At the ωB97M-V//ωB97X-D3(BJ) level, the gas-phase dissociative electron attachment e⁻ + TiCl3(NHMe) → TiCl2(NHMe)⁻ + Cl (remark: not checked against measurements; unsure, as CCSD(T) disagrees) shows a thermochemical onset at 0 K of 2.65 eV.
According to ωB97M-V//ωB97X-D3(BJ), the gas-phase dissociative electron attachment e⁻ + BH2(SiMe3) → BH(SiMe3)⁻ + H (remark: not checked against measurements) has a thermochemical onset at 0 K of 3.45 eV.
According to B2GP-PLYP-D3(BJ)//ωB97X-D3(BJ), the gas-phase dissociative electron attachment e⁻ + RhCp2 → RhCp⁻ + Cp (remark: not checked against measurements) has a thermochemical onset at 0 K of 3.51 eV.
According to PBE0-D3(BJ)//ωB97X-D3(BJ), the gas-phase ion-pair formation e⁻ + GaH2(OiPr) → GaH2⁻ + OiPr⁺ (rearranged) + e⁻ (remark: not checked against measurements) has a thermochemical onset at 0 K of 8.42 eV.
At the r2SCAN-D4//ωB97X-D3(BJ) level, the gas-phase ion-pair formation e⁻ + PdMe2 → PdMe⁺ + CH3⁻ + e⁻ (remark: not checked against measurements) shows a thermochemical onset at 0 K of 10.38 eV.
At the PBE0-D3(BJ)//ωB97X-D3(BJ) level, the gas-phase electron-impact dissociative ionization e + CClBr → CBr⁺ + Cl + 2e shows a thermochemical onset at 0 K of 12.34 eV.
According to ωB97M-V//ωB97X-D3(BJ), the gas-phase dissociative ionization e⁻ + MoMe(CO)2 → Mo(CO)2 + CH3⁺ + 2 e⁻ (remark: not checked against measurements; a ground state's spin is unsure) has a thermochemical onset at 0 K of 12.32 eV.
According to PBE0-D3(BJ)//ωB97X-D3(BJ), the O-loss channel forming GaO⁻ in DEA to gaseous GaO₂ (remark: not checked against measurements) has a thermochemical onset at 0 K of 0.63 eV.
At the PBE0-D3(BJ)//ωB97X-D3(BJ) level, the gas-phase dissociative ionization e⁻ + MoCl3(OMe) → MoCl2(OMe)⁺ + Cl + 2 e⁻ (remark: not checked against measurements) shows a thermochemical onset at 0 K of 11.37 eV.
At the r2SCAN-D4//ωB97X-D3(BJ) level, the gas-phase dissociative ionization e⁻ + InMe(SMe) → InMe + SMe⁺ + 2 e⁻ (remark: not checked against measurements) shows a thermochemical onset at 0 K of 10.77 eV.
At the PBE0-D3(BJ)//ωB97X-D3(BJ) level, dissociative electron capture by gaseous PBr₃ to give PBr₂ + Br⁻ (remark: not checked against measurements) shows a thermochemical onset at 0 K of -0.69 eV.
According to B2GP-PLYP-D3(BJ)//ωB97X-D3(BJ), the gas-phase ion-pair formation e⁻ + TaF2(OH) → TaF(OH)⁺ + F⁻ + e⁻ (remark: not checked against measurements) has a thermochemical onset at 0 K of 10.62 eV.
According to B2GP-PLYP-D3(BJ)//ωB97X-D3(BJ), the dipolar dissociation (DD) channel e⁻ + AsBr₂ → Br⁻ + [AsBr]⁺ + e⁻ (gas phase) (remark: not checked against measurements) has a thermochemical onset at 0 K of 8.03 eV.
According to r2SCAN-D4//ωB97X-D3(BJ), the gas-phase dissociative electron attachment e⁻ + Si(OMe)2(OiPr) → Si(OMe)2 + OiPr⁻ (remark: not checked against measurements) has a thermochemical onset at 0 K of 1.31 eV.
At the B2GP-PLYP-D3(BJ)//ωB97X-D3(BJ) level, the dipolar dissociation (DD) channel e⁻ + ReO₂Br → Br⁻ + [ReO₂]⁺ + e⁻ (gas phase) (remark: not checked against measurements; a ground state's spin is unsure) shows a thermochemical onset at 0 K of 10.11 eV.
At the ωB97M-V//ωB97X-D3(BJ) level, the gas-phase electron-impact dissociative ionization e + MoF₅(SH) → MoF₄(SH)⁺ + F + 2e (remark: not checked against measurements) shows a thermochemical onset at 0 K of 12.64 eV.
At the ωB97M-V//ωB97X-D3(BJ) level, the gas-phase dissociative electron attachment e⁻ + SnCl3(NMe2) → SnCl2(NMe2) + Cl⁻ (remark: not checked against measurements) shows a thermochemical onset at 0 K of -0.29 eV.
At the r2SCAN-D4//ωB97X-D3(BJ) level, the gas-phase dissociative electron attachment e⁻ + EtSH → CH2SH⁻ + CH3 (parent molecule: ethanethiol) (remark: not checked against measurements) shows a thermochemical onset at 0 K of 2.76 eV.
According to B2GP-PLYP-D3(BJ)//ωB97X-D3(BJ), the gas-phase ion-pair formation e⁻ + SiH2(PMe3) → SiH(PMe3)⁺ + H⁻ + e⁻ (remark: not checked against measurements) has a thermochemical onset at 0 K of 8.82 eV.
According to ωB97M-V//ωB97X-D3(BJ), the gas-phase dissociative ionization e⁻ + AsCl2(SMe) → AsCl2⁺ + SMe + 2 e⁻ (remark: not checked against measurements) has a thermochemical onset at 0 K of 11.06 eV.
According to PBE0-D3(BJ)//ωB97X-D3(BJ), the gas-phase dissociative ionization e⁻ + Zr(NMe2)(OH)2 → Zr(NMe2)(OH)⁺ + OH + 2 e⁻ (remark: not checked against measurements) has a thermochemical onset at 0 K of 11.20 eV.
At the ωB97M-V//ωB97X-D3(BJ) level, gas-phase dissociative attachment (e + Fe(C₄H₆)(CO)₂ → CO + Fe(C₄H₆)(CO)⁻) (ligand: butadiene) (remark: not checked against measurements; a ground state's spin is unsure) shows a thermochemical onset at 0 K of 0.29 eV.
According to r2SCAN-D4//ωB97X-D3(BJ), the gas-phase dissociative ionization e⁻ + SnMe3(acac) → SnMe2(acac)⁺ + CH3 + 2 e⁻ (acac: acetylacetonato) (remark: not checked against measurements) has a thermochemical onset at 0 K of 7.52 eV.
At the B2GP-PLYP-D3(BJ)//ωB97X-D3(BJ) level, the gas-phase dissociative electron attachment e⁻ + InMe2(O2CH) → InMe2⁻ + O2CH (remark: not checked against measurements) shows a thermochemical onset at 0 K of 3.59 eV.
According to r2SCAN-D4//ωB97X-D3(BJ), the gas-phase dissociative ionization e⁻ + TiCl3(OtBu) → TiCl2(OtBu) + Cl⁺ + 2 e⁻ (remark: not checked against measurements) has a thermochemical onset at 0 K of 17.35 eV.
At the PBE0-D3(BJ)//ωB97X-D3(BJ) level, the gas-phase dissociative electron attachment e⁻ + Si2H5(NiPr2) → SiH3SiHN(CH(CH3)2)2⁻ + H (parent molecule: (diisopropylamino)disilane) (remark: not checked against measurements) shows a thermochemical onset at 0 K of 2.05 eV.
According to PBE0-D3(BJ)//ωB97X-D3(BJ), the gas-phase dissociative ionization e⁻ + ReO(NMe2) → ReO + NMe2⁺ + 2 e⁻ (remark: not checked against measurements; a ground state's spin is unsure; lacks the spin-orbit correction; the ion is taken intact, though it has a lower isomer) has a thermochemical onset at 0 K of 12.63 eV.
At the r2SCAN-D4//ωB97X-D3(BJ) level, the gas-phase dissociative ionization e⁻ + Mo(NtBu)2Br2 → Mo(NtBu)Br2⁺ + NtBu + 2 e⁻ (remark: not checked against measurements; the double hybrid and the other functionals disagree) shows a thermochemical onset at 0 K of 12.00 eV.
At the B2GP-PLYP-D3(BJ)//ωB97X-D3(BJ) level, the GaHI + H⁺ + 2e⁻ channel in the electron ionization of gas-phase GaH₂I (remark: not checked against measurements) shows a thermochemical onset at 0 K of 16.75 eV.
At the PBE0-D3(BJ)//ωB97X-D3(BJ) level, dissociative electron capture by gaseous SiOF to give SiF + O⁻ (remark: not checked against measurements) shows a thermochemical onset at 0 K of 4.18 eV.
At the CCSD(T)//ωB97X-D3(BJ) level, the gas-phase dissociative electron attachment e⁻ + GeMeI3 → GeI3 + CH3⁻ (remark: not checked against measurements) shows a thermochemical onset at 0 K of 2.96 eV.
According to r2SCAN-D4//ωB97X-D3(BJ), the gas-phase dissociative electron attachment e⁻ + SiCpCl → SiCp⁻ (rearranged) + Cl (remark: not checked against measurements; a ground state's spin is unsure) has a thermochemical onset at 0 K of 3.85 eV.